1. Pb3Cs2Br8 [#12]: r2SCAN shifted to the HSE06 gap + spin-orbit coupling refractive index in the long-wavelength limit 1.93, optical permittivity ε_opt 3.74, refractive index at 589 nm 2.03, optical anisotropy Δn in the long-wavelength limit 0.022, birefringence (λ = 589 nm) 0.030, constringence 13
2. SnIrBaGe2 [#107]: r²SCAN principal EFG component Vzz at the Ge site 16.2 ×10²¹ V/m², quadrupole asymmetry parameter for germanium 0.14, Ge NQCC (absolute value) 76.9 MHz, maximum germanium nuclear quadrupole resonance (NQR) frequency 12.8 MHz
3. BaYb2Mo4O16 [C2/c]: r2SCAN shifted to the HSE06 gap energy at which direct absorption first reaches 1 per micrometre 4.19 eV, computed optical absorption onset relative to Eg 0.02 eV, energy at which direct absorption first reaches 10 per micrometre 7.31 eV, α_dir(589 nm) 0.00 per μm, η_max of an ideal 0.5 μm thick solar cell (direct transitions only) 0.0 %
4. Ru3Sr2B5 [#5]: r²SCAN N(EF) 0.26 per eV per atom
5. Pt6Mg8Sb [#148]: r²SCAN dNN(Mg–Pt) 2.69 Å, dNN(Pt–Sb) 2.72 Å
6. VNiRhGa [I-4m2]: r²SCAN Ga 4s orbital occupancy per atom 1.2, occupied Ga 4s band center relative to the Fermi level -7.88 eV, Ga 4p orbital occupancy per atom 2.6, occupied Ga 4p band center relative to the Fermi level -4.02 eV
7. RhZrGe2 [#55]: r²SCAN colour parameter L* 75, redness (a*) 0.00, CIELAB b* 0.00, chroma C* 0.00
8. Sn2PdNiHf2 [#6]: r2SCAN shifted to the HSE06 gap computed optical absorption onset relative to Eg 0.95 eV, energy at which direct absorption first reaches 10 per micrometre 1.57 eV, α_dir(589 nm) 45 per μm, η_max of an ideal 0.5 μm thick solar cell (direct transitions only) 2.5 %